[GGA-PBEsol] rhombohedral PbCo2La2 in R-3m, No. 166, on the lattice of La2Co2Ge: density of states within about 0.2 eV of the Fermi level = 0.906 states/eV per atom
[HSE] rhombohedral ZnP2 in R3m, No. 160, +1% biaxial strain in the (11-20) plane, other dimensions held: density of states within about 0.2 eV of the Fermi level = 0.274 states/eV per atom, mean Fermi velocity = 11.01 10⁵ m/s
[SCAN] 3R-TaSe2 in R3m, No. 160: density of states within about 0.2 eV of the Fermi level = 0.768 states/eV per atom, mean Fermi velocity = 2.739 10⁵ m/s
[SOGGA] cubic Ni5Ti in F-43m, No. 216: density of states within about 0.2 eV of the Fermi level = 1.160 states/eV per atom
[HSEsol] tetragonal PtFe2W in I-4m2, No. 119: density of states within about 0.2 eV of the Fermi level = 0.385 states/eV per atom, spin polarisation near the Fermi level = -31.18 %, largest spin moment on one atom = 2.905 μB
[DFT-LDA] VFe3 in Pm-3m: density of states within about 0.2 eV of the Fermi level = 1.080 states/eV per atom, mean Fermi velocity = 3.499 10⁵ m/s, spin polarisation near the Fermi level = -22.88 %, shear modulus (Hill average) = 136.4 GPa, Young's modulus (Hill average) = 355.7 GPa, elastic constant C11 = 404.1 GPa
[HSE] NiAs-type NbS in P63/mmc, No. 194, -0.75% uniaxial strain along [11-20]: density of states within about 0.2 eV of the Fermi level = 0.537 states/eV per atom, mean Fermi velocity = 6.642 10⁵ m/s, energy relative to the unstrained cell = 0.445 meV/atom, uniaxial stress, positive in tension = -1.373 GPa
[GGA-PBEsol] hexagonal MoTi2C2 in P-6m2, No. 187: density of states within about 0.2 eV of the Fermi level = 0.425 states/eV per atom